Computed values

Formula	Symmetry	Theory	Result
NaCuZrTe3	Pnma	r2SCAN+rVV10 shifted to the HSE06 gap	a-axis refractive index at 589 nm 3.49; index of refraction along b at a wavelength of 589 nm 4.14; refractive index along the c axis at 589 nm 4.65
Rb3AcBi2Se6	C2/m	r2SCAN+rVV10 shifted to the HSE06 gap	refractive index at 589 nm normal to the ab plane 2.74; index of refraction along b at a wavelength of 589 nm 3.04; a-axis refractive index at 589 nm 3.04
CsLiNd2Se4	Cmcm, orthorhombic	r2SCAN+rVV10 shifted to the HSE06 gap	a-axis refractive index at 589 nm 2.62; index of refraction along b at a wavelength of 589 nm 2.53; refractive index along the c axis at 589 nm 2.57
CsMg2Rb3Sn2	Pm, monoclinic	r2SCAN shifted to the HSE06 gap	n (λ = 589 nm, E at 44° to a) 3.65; refractive index (589 nm, 29° from c) 2.35; index of refraction along b at a wavelength of 589 nm 3.89
AgGaOS	P21/c, monoclinic	r2SCAN shifted to the HSE06 gap	refractive index (589 nm, 30° from c) 2.40; index of refraction along b at a wavelength of 589 nm 2.43; n (λ = 589 nm, E at 38° to a) 2.60
CsFeCl3·2H2O	Pcca, orthorhombic	r2SCAN+U shifted to the HSE06 gap	a-axis refractive index at 589 nm 1.72; index of refraction along b at a wavelength of 589 nm 1.65; refractive index along the c axis at 589 nm 1.69
Li2O6PaU	R-3, rhombohedral	r2SCAN shifted to the HSE06 gap	ordinary refractive index at 589 nm 2.00; refractive index along the c axis at 589 nm 2.03
sigma-Ni2P2O7	P21/c	r2SCAN+U shifted to the HSE06 gap	n (λ = 589 nm, E at 8° to a) 1.75; index of refraction at 589 nm almost perpendicular to the ab-plane 1.76; index of refraction along b at a wavelength of 589 nm 1.76
AlSiTe	R-3m	r2SCAN+rVV10 shifted to the HSE06 gap	ordinary refractive index at 589 nm 3.28; refractive index along the c axis at 589 nm 3.09
Cd2Cl9CrRb3	C2/m, monoclinic	r2SCAN+U+rVV10 shifted to the HSE06 gap	index of refraction at 589 nm almost perpendicular to the ab-plane 1.80; index of refraction along b at a wavelength of 589 nm 1.81; n (λ = 589 nm, E at 7° to a) 2.00
CH5MnO4P	Pnma, orthorhombic	r2SCAN+rVV10 shifted to the HSE06 gap	a-axis refractive index at 589 nm 1.58; index of refraction along b at a wavelength of 589 nm 1.59; refractive index along the c axis at 589 nm 1.60
MnNb2O9Sr3	P-3m1, trigonal	r2SCAN+U shifted to the HSE06 gap	ordinary refractive index at 589 nm 2.17; refractive index along the c axis at 589 nm 2.15
F2O3TeZn2	Pnma, orthorhombic	r2SCAN shifted to the HSE06 gap	a-axis refractive index at 589 nm 1.93; index of refraction along b at a wavelength of 589 nm 1.94; refractive index along the c axis at 589 nm 1.85
I5KSn2	I4/mcm, tetragonal	r2SCAN+rVV10 shifted to the HSE06 gap	ordinary refractive index at 589 nm 2.87; refractive index along the c axis at 589 nm 2.65
Tl2NdSmS4	P2/m	r2SCAN+rVV10 shifted to the HSE06 gap	index of refraction along b at a wavelength of 589 nm 2.75; a-axis refractive index at 589 nm 2.75; refractive index at 589 nm normal to the ab plane 2.80
CsF6NpRb	P-31c, trigonal	r2SCAN shifted to the HSE06 gap	ordinary refractive index at 589 nm 1.42; refractive index along the c axis at 589 nm 1.41
Ga4O8Sn	C2/m, monoclinic	r2SCAN shifted to the HSE06 gap	n (λ = 589 nm, E at 22° to a) 1.84; refractive index (589 nm, 12° from c) 1.86; index of refraction along b at a wavelength of 589 nm 1.89
CuO24P6Sn2Ti3	P1, triclinic	r2SCAN+U shifted to the HSE06 gap	real part of the refractive index at 589 nm with the electric field 58° off the b axis 1.80; real part of the refractive index at 589 nm with the electric field 33° off the b axis 1.81; refractive index (589 nm, 21° from c) 1.83
CuF8H2K2	P21/c, monoclinic	r2SCAN shifted to the HSE06 gap	index of refraction along b at a wavelength of 589 nm 1.62; index of refraction at 589 nm almost perpendicular to the ab-plane 1.67; n (λ = 589 nm, E at 6° to a) 1.68
BiTe3Y	P21/m, monoclinic	r2SCAN+rVV10 shifted to the HSE06 gap	n (λ = 589 nm, E at 21° to a) 4.31; refractive index (589 nm, 33° from c) 4.90; index of refraction along b at a wavelength of 589 nm 4.89
Ba3Sr(C2O4)4	P1	r2SCAN shifted to the HSE06 gap	index of refraction at 589 nm for light polarized almost perpendicular to the ac-plane 1.49; n (λ = 589 nm, E at 31° to a) 1.66; refractive index (589 nm, 31° from c) 1.76
Cl6K3Mn	P21/c, monoclinic	r2SCAN+U+rVV10 shifted to the HSE06 gap	index of refraction along b at a wavelength of 589 nm 1.70; n (λ = 589 nm, E at 47° to a) 1.80; refractive index (589 nm, 13° from c) 1.85
LiAg2YBr6	R-3	r2SCAN+rVV10 shifted to the HSE06 gap	ordinary refractive index at 589 nm 2.03; refractive index along the c axis at 589 nm 2.00
LiScMo2O8	P-3m1	r2SCAN shifted to the HSE06 gap	ordinary refractive index at 589 nm 2.02; refractive index along the c axis at 589 nm 2.06